F⁻-induced rupture of the Ge–Ge bond in the model SiGe cluster Ge(GeH3)(SiH3)(OH)-GeH3 in water (reactants plus 3 explicit H2O, etchant conc. 1 M, direct non-adduct route) was studied in r2SCAN-D4/SMD//B3LYP-D4 (remark: this method missed its lab check; the vibrations don't confirm a saddle), where its Gibbs energy of the first transition state relative to the separated reactants (Ge-F forms and Ge-Ge breaks, 25 °C) equals 120.0 kJ/mol.
Within ωB97M-V//ωB97X-D3(BJ), the gas-phase ion-pair formation e⁻ + GaH3(thf) → GaH3⁻ + THF⁺ + e⁻ (thf: tetrahydrofuran) (remark: not checked against measurements) is found to have a thermochemical threshold energy at 0 K of 9.68 eV.